Simulation summary

near-interfacial C-on-O defect (H added) in Al₂O₃ (amorphous) on In₂O₃(001) (bixbyite), 2.5 Å inside the bixbyite In₂O₃ layer, measured from interface 1; TASK (remark: one site in one model; one charge is only metastable; the passivant doesn't stay bonded at the defect; includes a wider rearrangement of the stack; its depth differs with its charge; the same calculation in HSE06 missed its lab check); position of the +3/+2 defect level above the bixbyite In₂O₃ valence band maximum 2.93 eV